Calculations on a (10-11)-oriented surface of NiCsF3 (space group R-3m) (half a plane of CsF termination above Cs) with r²SCAN+U yield a μ_loc (topmost Ni atoms) of 1.71 Bohr magnetons.

With r²SCAN, we obtain for CsYSe2O8 (space group P-3m1) a ΔE_hull of 9 meV per atom, an E_coh of 4.41 eV atom⁻¹ and a calculated density of 3.47 g cm⁻³.

With HSE, we obtain for Mg on Zn's site next to a vacancy of In in InGaZnO4 (space group P2/m) (an ordered alloy) (remark: Mg_Zn–v_In(-2) can rearrange into a lower defect; Mg_Zn–v_In can rearrange into a lower defect) an association energy for Mg_{Zn}[0] + V_{In}[2−] ⇌ (Mg_{Zn}–V_{In})[2−] (positive = bound) of 0.03 eV.

With r²SCAN, we obtain for a (11-20)-oriented surface of Sn3Mg2O8 (space group P6_3mc) (O termination above half a plane of Sn2O2 and Mg2SnO4, from the bulk band edges) a CBM depth below vacuum of 4.08 eV.

Calculations on the (100) surface of C11H18CdO10 (space group P-1) (ending in O over H (out of CH2O), O, CH (out of CH2O), HO (out of CH2O), CHO (out of CH2O) and H, from the bulk band edges) with r²SCAN+rVV10 yield a CBM depth below vacuum of 1.87 eV.

Calculations on a (130)-oriented surface of CaTi2O4-type Al2MgO4 (MgO termination above 2 O, from the bulk band edges) with HSE yield an IP of 6.62 eV.

With HSE, we obtain for the (100) surface of BiSc3S6 (space group P21/m) (ending in S over Sc and S, from the bulk band edges) a CBM depth below vacuum of 3.68 eV.

With r²SCAN with HSE06 band edges, we obtain for aluminum incorporated on the zinc sublattice in ordered Mg0.75Zn0.25O (space group Cmmm) (in the growth limit that most favours this defect) an E_f(q = +1, EF = E_VBM) of -2.84 eV and an E_f(q = 0, EF = E_VBM) of 2.42 eV.

With r²SCAN, we obtain for a (101)-oriented surface of Ga6Co5 (space group Immm) (half a plane of Co termination above 2 Ga) an azimuthally averaged tensile surface stress of 1.2 N/m.

With r²SCAN with HSE06 band edges, we obtain for fluorine incorporated on the oxygen sublattice in LiGeBO4 (space group I-4) (remark: further charges may be stable) a zero-phonon line (ZPL) for hole capture at q = -1 of 4.72 eV, an E_rel (h⁺ capture at q = -1) of 1.50 eV, an avg. phonon energy (h⁺ capture at q = -1) of 75 meV, a Huang–Rhys factor S (lower bound, hole capture, q = -1) of 19.8, a ΔEb (classical, nonradiative hole capture, q = -1) of 1.74 eV and an emission maximum assuming radiative hole capture by a center of charge -1 of 3.22 eV.

With r²SCAN with HSE06 band edges, we obtain for lithium in an interstitial position in o-HfO2 (space group Pca2_1) (remark: further charges may be stable) a number of unpaired electrons (q = +1) of 0.00 and a number of unpaired electrons (q = 0) of 1.

With r²SCAN with HSE06 band edges, we obtain for interstitial Ge in Bi4Ge3O12 (space group I-43d) (in the growth that favours it most) an E_f(q = -2, EF = E_VBM) of 10.90 eV, an E_f(q = -3, EF = E_VBM) of 14.92 eV and an E_f(q = -4, EF = E_VBM) of 19.19 eV.

Calculations on magnesium incorporated on the terbium sublattice in Tb2BaS4 (space group Pnma) (4c position, (x, y, z) = (0.07, 0.25, 0.39)) with HSE (remark: 4f levels left out) yield a (+/−) thermodynamic transition level above the valence band edge of 0.58 eV and a (+/−) thermodynamic transition level below the conduction band edge of 2.00 eV.

Calculations on a (111)-oriented surface of C12H6Li2O4 (space group P2_1/c) (O (out of HC3O) termination above 2 H, HC3 (out of HC3O) and H, from the bulk band edges) with r²SCAN+rVV10 yield a CBM depth below vacuum of 3.66 eV.

With r²SCAN+rVV10 with HSE06 band edges, we obtain for copper in an interstitial position in fibrous red phosphorus (P) (remark: further charges may be stable) a zero-phonon line (ZPL) for hole capture at q = -1 of 2.01 eV, an E_rel (h⁺ capture at q = -1) of 0.82 eV, an emission maximum assuming radiative hole capture by a center of charge -1 of 1.19 eV and an emission FWHM at 300 K for hole capture in charge state -1 of 0.49 eV.

With r²SCAN, we obtain for a randomly mixed alloy of TixHf1−xSi2 (x = 0.5) (space group Cmcm) a formation energy of -0.54 eV atom⁻¹.